First-principles data

DFT (r2SCAN) gives TaPt2Zn (space group P4/mmm) (remark: metallic, and in good metals electrons carry most of the heat) a ratio of bulk modulus to shear modulus of 2.26, a compressional wave velocity of 4.49 km s⁻¹, a transverse elastic wave velocity vt of 2.37 km s⁻¹, a mean sound speed of 2.65 km s⁻¹, a TD of 318 K and a minimum lattice thermal conductivity of 0.84 W/m·K.
DFT (r2SCAN) predicts that Mg2Rh6N (space group Fm-3m) (remark: metallic, and in good metals electrons carry most of the heat) has a ratio of bulk modulus to shear modulus of 2.24, a compressional wave velocity of 6.00 km s⁻¹, a transverse elastic wave velocity vt of 3.18 km s⁻¹, a mean sound speed of 3.55 km s⁻¹, a TD of 445 K and a minimum lattice thermal conductivity of 1.2 W/m·K.
DFT (r2SCAN) gives CoAuGe2 (space group R-3m) (remark: metallic, and in good metals electrons carry most of the heat) a ratio of bulk modulus to shear modulus of 3.71, a compressional wave velocity of 3.89 km s⁻¹, a transverse elastic wave velocity vt of 1.73 km s⁻¹, a mean sound speed of 1.95 km s⁻¹, a TD of 231 K and a minimum lattice thermal conductivity of 0.64 W/m·K.
DFT (r2SCAN) gives orthorhombic Sc3Mg4Au4 (space group Immm) (remark: metallic, and in good metals electrons carry most of the heat) a ratio of bulk modulus to shear modulus of 2.67, a compressional wave velocity of 4.02 km s⁻¹, a transverse elastic wave velocity vt of 2.01 km s⁻¹, a mean sound speed of 2.25 km s⁻¹, a TD of 246 K and a minimum lattice thermal conductivity of 0.60 W/m·K.